{"compound": "monoclinic TiSnSSe3", "space_group": "Cm, No. 8", "method": "SG4", "remark": "doubtful", "density of electronic states g(E) within roughly 0.4 eV on either side of the Fermi level [states/eV per atom]": 0.325}
{"compound": "monoclinic Ni2ZnSn2Pb2", "space_group": "Cm, No. 8", "method": "MGGAC", "density of electronic states g(E) within roughly 0.4 eV on either side of the Fermi level [states/eV per atom]": 0.409}
{"compound": "hexagonal KNa2", "space_group": "P6_3/mmc, No. 194", "system": "neutral sodium self-interstitial (Na_i), 36-atom host supercell", "method": "PBEsol", "density of electronic states g(E) within roughly 0.4 eV on either side of the Fermi level [states/eV per atom]": 0.565}
{"compound": "cubic BaSr3Pd", "space_group": "Pm-3m, No. 221", "system": "neutral vacancy on the palladium sublattice (V_Pd), 35-atom host supercell", "method": "r2SCAN", "density of electronic states g(E) within roughly 0.4 eV on either side of the Fermi level [states/eV per atom]": 0.855}
{"compound": "trigonal Ba3Sn8Bi", "space_group": "P3m1, No. 156", "system": "lead atom occupying a tin lattice site (Pb_Sn) (next to 6 Sn), 12.5% Pb-doped", "method": "r²SCAN+SOC", "density of electronic states g(E) within roughly 0.4 eV on either side of the Fermi level [states/eV per atom]": 0.393}
{"compound": "rhombohedral SnGe6", "space_group": "R-3m, No. 166", "system": "neutral hydrogen at an interstitial site (H_i), 42-atom host supercell", "method": "EV93", "density of electronic states g(E) within roughly 0.4 eV on either side of the Fermi level [states/eV per atom]": 0.090}
{"compound": "rhombohedral Mg4RhAu2Ag", "space_group": "R-3m, No. 166", "system": "calcium atom occupying a magnesium lattice site (Ca_Mg) (next to 3 Ag, 4 Au, 6 Mg and 1 Rh), substituted fraction x = 1/16", "method": "r²SCAN+SOC", "density of electronic states g(E) within roughly 0.4 eV on either side of the Fermi level [states/eV per atom]": 0.333}
{"compound": "tetragonal Pt2PdAl", "space_group": "P4/mbm, No. 127", "system": "zinc atom occupying an aluminum lattice site (Zn_Al), substituted fraction x = 1/8", "method": "MS-PBEl", "density of electronic states g(E) within roughly 0.4 eV on either side of the Fermi level [states/eV per atom]": 0.592}
{"compound": "Hf2NbWC3", "space_group": "P-1", "method": "r2SCAN", "density of electronic states g(E) within roughly 0.4 eV on either side of the Fermi level [states/eV per atom]": 0.337, "ΔE_mix vs. C2/m Hf2W2C3 and C2/m Hf2Nb2C3 [meV per atom]": -3.420}
{"compound": "hexagonal MoCo5", "space_group": "P-62m, No. 189", "method": "r2SCAN", "remark": "doubtful", "density of electronic states g(E) within roughly 0.4 eV on either side of the Fermi level [states/eV per atom]": 1.017, "DOS spin polarization near E_F [%]": -35.28, "highest spin moment of any atom [Bohr magnetons]": 1.605}
{"compound": "Ta2VN3", "space_group": "P-6m2", "system": "C substituting for N (next to 6 Ta), 1 in 12", "method": "optPBE-vdW", "density of electronic states g(E) within roughly 0.4 eV on either side of the Fermi level [states/eV per atom]": 0.278}
{"compound": "1T-platinum ditelluride", "system": "niobium atom occupying a platinum lattice site (Nb_Pt), 5.56% Nb-doped", "method": "PBEsol", "density of electronic states g(E) within roughly 0.4 eV on either side of the Fermi level [states/eV per atom]": 0.428}